Calculated properties

gallium monoarsenide, As-Be pair (As_Ga–Be_Ga), charge state +1, Cs symmetry by r2SCAN meta-GGA → ⟨d(Be–As)⟩ (defect Be, 4 neighbors, 64-site cell, 1 k-point) 2.296 angstrom, total magnetic moment (spin contribution) 0 μ_B